## ScF3(100) at its sixfold site, ligand transfer F* + HCl → Cl* + HF, which hands Cl to a top Sc atom (originally bonded to 6 F), 1.62 nm² cell
HSE06-D3(BJ)//r2SCAN+rVV10 results
remark: not checked against measurements
energy of the deepest minimum found relative to the separated reactants: -1.17 eV
reaction energy from the most stable bound state found to the separated products: 1.25 eV

## LaF3(0001), ligand transfer F* + SiBr(CH3)3 → Br* + SiF(CH3)3, which hands Br to a top La atom (originally bonded to 9 F), 1.33 nm² cell
ωB97M-V//r2SCAN+rVV10 results
remark: not checked against measurements
energy of the deepest minimum found relative to the separated reactants: -1.54 eV
reaction energy from the most stable bound state found to the separated products: 0.84 eV

## F-covered monoclinic ZrO₂(1̄11), 18.0 F atoms/nm², ligand transfer F* + AlCl3 → Cl* + AlFCl2, which hands Cl to a top Zr atom (originally bonded to 5 F and 3 O), simulation cell with a 1.33 nm² cross-section parallel to the surface
ωB97M-V//r2SCAN+rVV10 results
remark: not checked against measurements; the starting site has a lower form; the surface is metastable, as it has a lower form
energy of the deepest minimum found relative to the separated reactants: -1.78 eV
reaction energy from the most stable bound state found to the separated products: 1.95 eV

## fluorinated w-ZnO(101̄0) (11.9 F/nm²), ligand transfer F* + BCl3 → Cl* + BFCl2, which hands Cl to a top Zn atom (originally bonded to 4 F and 1 O; already with 1 Cl in place of as many F), simulation cell with a 1.34 nm² cross-section parallel to the surface
HSE06-D3(BJ)//r2SCAN+rVV10 results
remark: not checked against measurements; the surface is metastable, as it has a lower form
energy of the deepest minimum found relative to the separated reactants: -1.98 eV
reaction energy from the most stable bound state found to the separated products: 0.89 eV

## LiF(100) surface, ligand transfer F* + BCl3 → Cl* + BFCl2, which hands Cl to a top Li atom (originally bonded to 5 F), simulation cell with a 1.18 nm² cross-section parallel to the surface
rev-vdW-DF2//r2SCAN+rVV10 results
remark: not checked against measurements
energy of the deepest minimum found relative to the separated reactants: -0.83 eV
reaction energy from the most stable bound state found to the separated products: 0.65 eV

## HfOF₂ (amorphous), ligand transfer F* + Al(CH3)3 → CH3* + AlF(CH3)2, which hands CH3 to a top Hf atom (originally bonded to 6 F), simulation cell with a 1.39 nm² cross-section parallel to the surface
HSE06-D3(BJ)//r2SCAN+rVV10 results
remark: not checked against measurements; one site of one small amorphous model
energy of the deepest minimum found relative to the separated reactants: -2.07 eV
reaction energy from the most stable bound state found to the separated products: 2.29 eV

## GaF₃(011̄2) surface at its five-coordinated site, ligand transfer F* + SiHCl(CH3)2 → H* + SiFCl(CH3)2, which hands H to a top Ga atom (originally bonded to 5 F), simulation cell with a 2.01 nm² cross-section parallel to the surface
RPBE//r2SCAN+rVV10 results
remark: not checked against measurements
energy of the deepest minimum found relative to the separated reactants: -0.59 eV
reaction energy from the most stable bound state found to the separated products: 0.21 eV

## fluorinated β-Ga₂O₃(010) with 11.6 F/nm², ligand transfer F* + TiCl4 → Cl* + TiFCl3, which hands Cl to a top Ga atom (originally bonded to 3 F and 2 O; already with 1 Cl in place of as many F), simulation cell with a 1.37 nm² cross-section parallel to the surface
ωB97M-V//r2SCAN+rVV10 results
remark: not checked against measurements; the surface is metastable, as it has a lower form
energy of the deepest minimum found relative to the separated reactants: -2.03 eV

## ZnF₂(110) with an extra ZnF₂ formula unit, ligand transfer F* + Hhfac → hfac* + HF, which hands hfac to the added Zn atom (originally bonded to 5 F), simulation cell with a 1.65 nm² cross-section parallel to the surface
r2SCAN+rVV10 results
remark: not checked against measurements
energy of the deepest minimum found relative to the separated reactants: -2.13 eV
reaction energy from the most stable bound state found to the separated products: 1.16 eV

## MgF2(110), ligand transfer F* + AlCl2(CH3) → Cl* + AlFCl(CH3), which hands Cl to a top Mg atom (originally bonded to 5 F), 1.58 nm² cell
HSE06-D3(BJ)//r2SCAN+rVV10 results
remark: not checked against measurements
energy of the deepest minimum found relative to the separated reactants: -2.44 eV

## HfF₄(100) surface, ligand transfer F* + WCl6 → Cl* + WFCl5, which hands Cl to a top Hf atom (originally bonded to 6 F), simulation cell with a 1.52 nm² cross-section parallel to the surface
RPBE//r2SCAN+rVV10 results
remark: not checked against measurements
energy of the deepest minimum found relative to the separated reactants: 0.52 eV
reaction energy from the most stable bound state found to the separated products: -0.42 eV

## fluorinated monoclinic HfO2(-111), with 18.3 F per nm², ligand transfer F* + TiCl4 → Cl* + TiFCl3, which hands Cl to a top Hf atom (originally bonded to 5 F and 3 O), 1.31 nm² cell
HSE06-D3(BJ)//r2SCAN+rVV10 results
remark: not checked against measurements; the starting site has a lower form; the surface is metastable, as it has a lower form
energy of the deepest minimum found relative to the separated reactants: -1.36 eV